Cs2P2MnSe6 [No. 14], As-on-Se substitution (site 2 of 3), doped with 8.33% arsenic by PBEsol+DMFT → maximum dynamically screened moment of a d shell in the paramagnetic state 4.815 μB, maximum short-time (τ = 0) d-shell moment 4.834 μB
RhTi2 [No. 139], Au-on-Ti substitution, on 1 of 18 sublattice sites by PBEsol → N(E) within ~0.4 eV of E_F 0.795 states/eV per atom
SnZnCu2S4 [No. 112], Ge-on-Sn substitution, on 1 of 4 sublattice sites by PBEsol → substitutional energy 0.07 eV
Pd2BiTe3 [P-3m1], P substituting for Te, 1 in 18 by r²SCAN → N(E) within ~0.4 eV of E_F 0.459 states/eV per atom
TiV2O5 [No. 63], (001)-oriented surface, 14.6 Å thick by r²SCAN → surface energy per unit area 1.19 J/m²
Cu2CaSr2 [No. 127], neutral Cu vacancy, 30-site supercell by HSE06 → N(E) within ~0.4 eV of E_F 0.564 states/eV per atom
brookite TiO2, (010)-oriented surface, 9.2 Å thick by HSE06 → CBM depth below vacuum 4.81 eV; vs experiment: TiO2 (phase not stated): electron affinity = 4.1 eV
ZnAg2F5 [No. 63], (110)-oriented surface, 8.0 Å thick by HISS → calculated smallest direct gap 0.241 eV
Y3C2 [No. 166], (11-20)-oriented surface, 3.6 Å thick by r2SCAN+SOC → surface energy per unit area 1.22 J/m²
MgBaF4 [No. 36], (010)-oriented surface, 14.6 Å thick by PBEsol → IP 8.03 eV
kyanite (Al2SiO5) [No. 2], Ru-on-Al substitution (site 1 of 4), on 1 of 8 sublattice sites by BLYP (remark: doubtful) → calculated largest spacing between adjacent energy levels near the Fermi level 1.887 eV; vs experiment: undoped Al2SiO5 (kyanite, P-1): band gap = 9.4 eV (300 K, normal-incidence specular reflectance)
ZrYGe [No. 129], (100)-oriented surface, 4.1 Å thick by PET-MAD-S 1.6 (machine-learned potential) → surface energy per unit area 1.50 J/m²
Co3Si [No. 194], Sb-on-Co substitution, on 1 of 18 sublattice sites by HSE06 → N(E) within ~0.4 eV of E_F 0.419 states/eV per atom
Cd3Hg2ZnS6 [P3m1], I substituting for S (next to 4 Cd), 1 in 18 by r²SCAN → lattice parameter along the a axis 4.160 Å, cell parameter along the c axis 20.42 Å, mean dopant–neighbour distance over the 4 closest atoms 3.014 Å, per-atom volume change ΔV/V_0 3.605 %
Ti2LaKO6 [No. 44], P-on-O substitution (site 2 of 3), on 1 of 24 sublattice sites by r2SCAN+D3(BJ)-ATM → total spin magnetic moment of the cell 1 μB, largest atomic spin magnetic moment 0.472 μB
Ni5Ta2 [No. 15], neutral Ni vacancy (11-fold site), Ni-rich limit, 28-atom supercell by PBEsol → formation energy E_f 1.87 eV
Co8NbMg3 [No. 156], neutral Mg vacancy (next to 12 Co, 1 Mg and 3 Nb), 36-site supercell by r²SCAN → average nearest-neighbor outward relaxation at the defect site -0.035 Å, maximum displacement of a host atom from its unrelaxed position 0.187 Å
Cr2HgSe4 [No. 141], Al-on-Hg substitution, on 1 of 4 sublattice sites by r²SCAN → lattice parameter along the a axis 7.626 Å, cell parameter along the c axis 10.80 Å, mean dopant–neighbour distance over the 4 closest atoms 2.442 Å, per-atom volume change ΔV/V_0 -1.071 %
Cd3BeTe4 [No. 121], (100)-oriented surface, 9.4 Å thick by HSEsol → CBM depth below vacuum 4.57 eV
SnCo3Ta2, (10-10) surface slab, about 13 Å thick, orientation given in the ordered crystal's axes, with iridium in place of the outermost cobalt by HSE06 → WF 4.85 eV
Ti2PtNiGe2 [Pm], neutral Ge vacancy (site 4 of 8), 48-atom cell by HISS → calculated largest spacing between adjacent energy levels near the Fermi level 0.213 eV, calculated energy of the lowest unoccupied state relative to the highest occupied state 0.088 eV
ordered Mg0.5Hg0.5S [No. 8] by LDA (remark: doubtful: it includes the strain energy of another functional's geometry) → ΔH_f -0.87 eV/atom
ZrZn3 [Pm-3m], neutral Zn-on-Zr antisite, 32-atom cell, Zr-rich by r²SCAN → formation energy E_f 2.34 eV
MoNb7 [No. 139], (100)-oriented surface, 11.5 Å thick by optB88-vdW → WF 4.21 eV